ordered Rb0.5K0.5LiSe (space group P4mm, No. 99) by vdW-DF-C09 => formation energy -1.4 eV atom⁻¹
CsZnCdBO3Cl2 (space group R3, No. 146) by r2SCAN+D3(BJ) => average electron effective mass 0.54 m0
NaGaSTe (space group P-3m1, No. 164) by HSE06+D3(BJ) => minimum optical phonon frequency ω_min at the Γ point (imaginary modes negative) -34.27 1/cm
LiZnN (space group R3m) by LDA => electronic DOS in a window of about ±0.2 eV centered on the Fermi energy 0.129 states/eV per atom
BaScAgTe2Se (space group Cmcm, No. 63) by DD-PBE0 => theoretical E_g 1.2 eV
Sr2PdAgN (space group P4/mmm) by HSE06 => bulk modulus 59 GPa
CoNi3Ga4Ge4 (space group I-42m, No. 121), -3.6% uniaxial strain along [110] by TASK => electronic DOS in a window of about ±0.4 eV centered on the Fermi energy 0.424 states/eV per atom
Ta2VB4 (space group Immm, No. 71) by HSE06 => average volume per atom 10 Å³/atom
CuGePSe (space group R3m, No. 160) by MS2 => theoretical E_g 0.0 eV
BaSrMgP2 (space group Cmc2_1, No. 36) by PBEsol => speed of sound (shear waves, polycrystal) 2.737 km s⁻¹, θ_D from the mean sound velocity 298.8 K
InGa2BAs3P (space group Cm) by LDA (remark: doubtful: it includes the strain energy of another functional's geometry) => formation energy referenced to the Cm phases of InGa2BAs4 and InGa2BP4 9.450 meV/atom
NiAuIn (space group Imma, No. 74) by PET-OMat-S (machine-learned potential) => average volume per atom 19 Å³/atom
Ga4N3As (space group P3m1, No. 156), -1.5% biaxial strain in the (10-10) plane by GFN1-xTB (tight binding) => E_strain 3.252 meV/atom, ⟨σ_∥⟩ (tension positive) -2.327 GPa
HfRuRhGa (space group F-43m), +3% biaxial strain in the (001) plane by HSE06 => average volume per atom 16 Å³/atom
Hf4AuC2S (space group P-6m2, No. 187) by HSE06 => average volume per atom 16 Å³/atom
CoNiAgCu (space group Pmm2, No. 25) by PBEsol => formation energy 0.3 eV atom⁻¹